Calculated properties

With PET-OMat-S (machine-learned potential), we obtain for SnSi₂Ge (space group P3m1) a mean atomic volume of 24.9 A^3/atom.
Calculations on As_S in Pt₂SSeTe₂ (space group Pm) (25% As doping) with PBE+D3(BJ) yield a unit-cell edge length a of 4.849 Å, a b lattice parameter of 3.885 Å, a unit-cell edge length c of 6.735 Å, an avg. dopant–NN distance (3 neighbors) of 2.557 Å and a volume change per atom of 0.556 %.
With DFT-r2SCAN, we obtain for TiInO₃ (space group R3c) (remark: doubtful: it includes the strain energy of another functional's geometry) a formation energy of -2.37 eV per atom.
Calculations on AlCu(0 0 1) (space group Pmmn) (20.7 Å slab) with PBE+D3(BJ) yield an E_vac − E_F of 4.13 eV.
Calculations on orthorhombic barium dichloride(0 1 0) (9.3 Å slab) with DFT-PBEsol yield a conduction band minimum below the vacuum level of 1.65 eV.
Calculations on Ag_Pt (site 2 of 4) in TiPtSi₂ (space group Pm) (substitution level 1/8) with DFT-r2SCAN yield a mean density of states in a window of roughly ±0.4 eV centred on E_F of 0.502 states/eV per atom.
With DFT-PBEsol, we obtain for Mg_Li in RbLi₂H₃ (space group P-3m1) (substitution level 1/8) (remark: doubtful: it includes the strain energy of another functional's geometry) a substitutional energy of 0.83 eV.
Calculations on CoFe(11-20) (space group P-6m2) (8.6 Å slab) with DFT-PBE (remark: doubtful) yield a mean density of states in a window of roughly ±0.2 eV centred on E_F of 2.483 states/eV per atom.